Computed values

formula & system & method & remark & hole effective mass (harmonic mean over directions) [m_e] \\
\hline
perovskite CsCdF₃ & - & DFT-PBEsol & doubtful & 1.050 \\
half-Heusler TiNiSi & uniaxial strain ∥ [001]: +2.4% & TASK & doubtful & 0.853 \\